r2SCAN+rVV10 predicts that triclinic C$_{10}$H$_{10}$CuN$_{2}$O$_{6}$P$_{2}$ [P-1] has an electrons per atom (filled shells, C 2p) of 2.9, a band centre from the valence band top (filled shells, C 2p) of -5.16 eV, an electrons per atom (filled shells, P 3p) of 1.3, a band centre from the valence band top (filled shells, P 3p) of -6.11 eV, an electrons per atom (filled shells, O 2p) of 5.0 and a band centre from the valence band top (filled shells, O 2p) of -3.56 eV.
r2SCAN predicts that tetragonal ScTa$_{2}$Al$_{4}$ [I4/mmm] has a reflectance (450 nm) of 51 %, a reflectance (550 nm) of 51 %, a reflectance (633 nm) of 48 % and a reflectance (650 nm) of 48 %.
r2SCAN+U predicts that rhombohedral Tl$_{2}$NiRh$_{3}$F$_{12}$ [R-3m] has a formation energy of -1.88 eV per atom.
r2SCAN predicts that ZrCo3As2 [C2/m] has a net magnetic moment of 0.14 μB per atom.
r2SCAN with spin–orbit coupling predicts that monoclinic K$_{3}$NaV$_{2}$O$_{7}$ [C2/m] has a r2SCAN gap with the coupling of 3.83 eV.
r2SCAN+rVV10 gives monoclinic CaN$_{2}$Br$_{2}$ [C2/m] a mean Bader charge (Ca) of 1.56 e, a mean Bader charge (N) of -0.01 e and a mean Bader charge (Br) of -0.77 e.
r2SCAN+rVV10 gives monoclinic RbBiZnSe$_{3}$ [P2$_{1}$/m] a nearest neighbours (Zn–Se) of 2.44 Å, a nearest neighbours (Bi–Se) of 2.76 Å and a nearest neighbours (Rb–Se) of 3.45 Å.
r2SCAN predicts that trigonal BaAl$_{2}$GeSi [P3m1] has a sunlight absorbed by an opaque piece of 58 %, a daylight through a 10 nm film of 32 %, a width of hyperbolic range of 0.00 eV and a mean interband ε2 from 800 to 2500 nm of 7.0.
r2SCAN predicts that Ti4MnIn3 [P4/mmm] has a nearest neighbours (Ti–Mn) of 2.55 Å and a nearest neighbours (Ti–In) of 2.97 Å.
r2SCAN+rVV10 gives orthorhombic Sr$_{2}$RhIrGe$_{2}$ [Ibam] an interband ε2 (3 eV) of 8.6 and an interband ε2 (5 eV) of 4.7.
r2SCAN predicts that LaRhAl [Pnma] has a mean Bader charge (La) of 1.31 e, a mean Bader charge (Rh) of -2.27 e and a mean Bader charge (Al) of 0.96 e.
r2SCAN gives tetragonal La$_{2}$Pd$_{4}$BiAs$_{3}$ [P-4m2] a resistivity times mean free path along worst axis of 35.8 ×10⁻¹⁶ Ω m².